Computed values

- C6H3I3 (P212121), under an applied pressure of 3 GPa: mTASK m_e* 1.25 m_0